DFT results

gas-phase dissociation HfCl2(OtBu) → HfCl(OtBu) + Cl
functional: B2GP-PLYP-D3(BJ)//ωB97X-D3(BJ)
remark: not checked against measurements; the spin-orbit correction may lower a closed shell slightly too much
BDE at 0 K: 5.10 eV

gas-phase dissociation GaMe2(NHMe) → GaMe2 + NHMe
functional: PBE0-D3(BJ)//ωB97X-D3(BJ)
remark: not checked against measurements
BDE at 0 K: 3.52 eV

gas-phase dissociation MoO2Cl(OtBu) → MoO2(OtBu) + Cl
functional: PBE0-D3(BJ)//ωB97X-D3(BJ)
remark: not checked against measurements
BDE at 0 K: 4.31 eV

GeF + OH dissociation channel of the isolated GeF(OH) molecule
functional: ωB97M-V//ωB97X-D3(BJ)
remark: not checked against measurements
BDE at 0 K: 4.60 eV

vapor-phase elimination of atomic H from CH$_3$CHF$_2$ to give CH$_3$CF$_2$, parent molecule: 1,1-difluoroethane
functional: B2GP-PLYP-D3(BJ)//ωB97X-D3(BJ)
remark: not checked against measurements
BDE at 0 K: 4.18 eV

vapor-phase elimination of atomic Cl from InCl(AsH$_3$) to give In(AsH$_3$)
functional: ωB97M-V//ωB97X-D3(BJ)
remark: not checked against measurements
BDE at 0 K: 4.56 eV

gas-phase dissociation InMe → In + CH3
functional: r2SCAN-D4//ωB97X-D3(BJ)
remark: not checked against measurements
BDE at 0 K: 2.02 eV

the gas-phase dissociation Ir(C5Me5) → Ir + C5Me5
functional: PBE0-D3(BJ)//ωB97X-D3(BJ)
remark: not checked against measurements; includes a large, rough spin-orbit shift; a ground state's spin is unsure
BDE at 0 K: 3.01 eV

gas-phase dissociation BH3(NHMe2) → BH3 + HNMe2
functional: CCSD(T)//ωB97X-D3(BJ)
remark: not checked against measurements
BDE at 0 K: 1.53 eV

the gas-phase dissociation MoO2ClBr → MoO2Br + Cl
functional: PBE0-D3(BJ)//ωB97X-D3(BJ)
remark: not checked against measurements
BDE at 0 K: 4.21 eV

the gas-phase dissociation CFClBr → CFCl + Br
functional: ωB97M-V//ωB97X-D3(BJ)
remark: not checked against measurements
BDE at 0 K: 1.73 eV

vapor-phase elimination of atomic Br from AsH$_2$Br to give AsH$_2$
functional: CCSD(T)//ωB97X-D3(BJ)
remark: not checked against measurements
BDE at 0 K: 2.53 eV

the gas-phase dissociation Zr(NH2)2(NMe2)2 → Zr(NH2)(NMe2)2 + NH2
functional: PBE0-D3(BJ)//ωB97X-D3(BJ)
remark: not checked against measurements
BDE at 0 K: 4.09 eV

gas-phase dissociation Sn(nBu)Cl2 → Sn(nBu)Cl + Cl
functional: PBE0-D3(BJ)//ωB97X-D3(BJ)
remark: not checked against measurements
BDE at 0 K: 2.63 eV

gas-phase dissociation SiCl3(dmae) → SiCl2(dmae) + Cl, dmae: 2-dimethylaminoethoxo
functional: r2SCAN-D4//ωB97X-D3(BJ)
remark: not checked against measurements
BDE at 0 K: 4.36 eV

gas-phase dissociation i-C3F7I → CF3CFICF2 + F, parent molecule: heptafluoro-2-iodopropane
functional: ωB97M-V//ωB97X-D3(BJ)
remark: not checked against measurements
BDE at 0 K: 5.20 eV

gas-phase dissociation PhPO3H2 → C6H6O2P (SMILES O=[P](O)c1ccccc1) + OH, parent molecule: phenylphosphonic acid
functional: B2GP-PLYP-D3(BJ)//ωB97X-D3(BJ)
remark: not checked against measurements
BDE at 0 K: 4.98 eV

gas-phase dissociation GeMe(OMe) → GeMe + OCH3
functional: PBE0-D3(BJ)//ωB97X-D3(BJ)
remark: not checked against measurements
BDE at 0 K: 3.68 eV

gas-phase dissociation SbMe2(SMe) → SbMe(SMe) + CH3
functional: CCSD(T)//ωB97X-D3(BJ)
remark: not checked against measurements
BDE at 0 K: 2.40 eV

vapor-phase elimination of atomic O from IrOI to give IrI
functional: CCSD(T)//ωB97X-D3(BJ)
remark: not checked against measurements; some of this molecule's thresholds have a large triples correction; a ground state's spin is unsure
BDE at 0 K: 5.05 eV

TiF$_2$(OH) + OH dissociation channel of the isolated TiF$_2$(OH)$_2$ molecule
functional: B2GP-PLYP-D3(BJ)//ωB97X-D3(BJ)
remark: not checked against measurements
BDE at 0 K: 4.56 eV

gas-phase dissociation MoO2Et → Mo(O)Et + O
functional: r2SCAN-D4//ωB97X-D3(BJ)
remark: not checked against measurements
BDE at 0 K: 6.99 eV

the gas-phase dissociation HfCl2(NMe2) → HfCl(NMe2) + Cl
functional: ωB97M-V//ωB97X-D3(BJ)
remark: not checked against measurements; the spin-orbit correction may lower a closed shell slightly too much
BDE at 0 K: 5.16 eV

gas-phase dissociation CuH(acac) → CuH + acac, acac: acetylacetonato
functional: B2GP-PLYP-D3(BJ)//ωB97X-D3(BJ)
remark: not checked against measurements
BDE at 0 K: 2.12 eV

gas-phase BeF homolysis to Be and F
functional: ωB97M-V//ωB97X-D3(BJ)
remark: not checked against measurements
BDE at 0 K: 5.68 eV

gas-phase dissociation Zr(SiMe3)Cl3 → ZrCl3 + SiMe3
functional: ωB97M-V//ωB97X-D3(BJ)
remark: not checked against measurements
BDE at 0 K: 2.43 eV

the gas-phase dissociation Se(NMe2) → Se + NMe2
functional: PBE0-D3(BJ)//ωB97X-D3(BJ)
remark: not checked against measurements
BDE at 0 K: 2.52 eV

the gas-phase dissociation AlMe(SMe) → AlMe + SMe
functional: r2SCAN-D4//ωB97X-D3(BJ)
remark: not checked against measurements
BDE at 0 K: 2.57 eV

gas-phase dissociation HfEt(NMe2) → Hf(NMe2) + C2H5
functional: ωB97M-V//ωB97X-D3(BJ)
remark: not checked against measurements; the spin-orbit correction may lower a closed shell slightly too much
BDE at 0 K: 2.77 eV

gas-phase dissociation MeNH2 → CH2NH2 + H, parent molecule: methylamine
functional: r2SCAN-D4//ωB97X-D3(BJ)
remark: not checked against measurements
BDE at 0 K: 3.70 eV

gas-phase dissociation La(iPrCp)2 → La(iPrCp) + iPrCp
functional: PBE0-D3(BJ)//ωB97X-D3(BJ)
remark: not checked against measurements; a ground state's spin is unsure
BDE at 0 K: 4.17 eV

vapor-phase elimination of atomic O from MoOF$_3$ to give MoF$_3$
functional: r2SCAN-D4//ωB97X-D3(BJ)
remark: not checked against measurements
BDE at 0 K: 6.26 eV